| compound | symmetry | system | functional | E_surf [J/m²] |
|---|---|---|---|---|
| (111)-oriented Pt₃Ga₇ surface | Im3̄m, no. 229 | - | r2SCAN meta-GGA | 0.98 |
| (211)-oriented Cu₃Ge surface | Fm3̄m, no. 225 | - | r2SCAN meta-GGA | 1.01 |
| Ca2SmTaO6 | P21 | (100) surface | r2SCAN meta-GGA | 1.31 |
| (101̄0)-oriented GaAl₃As₄ surface | P3m1, no. 156 | - | r2SCAN meta-GGA | 0.72 |
| (100)-oriented PdF₂ surface | Pa3̄, no. 205 | - | r2SCAN meta-GGA | 0.87 |
| (011)-oriented Ba₂CdTe₄ surface | Pc, no. 7 | - | r²SCAN+rVV10 | 0.51 |
| (111)-oriented NbV₃O surface | P4/mmm, no. 123 | - | DFT (PBEsol) | 2.82 |
| (011)-oriented Cs₂Te₂S surface | Pnma, no. 62 | - | r²SCAN+rVV10 | 0.24 |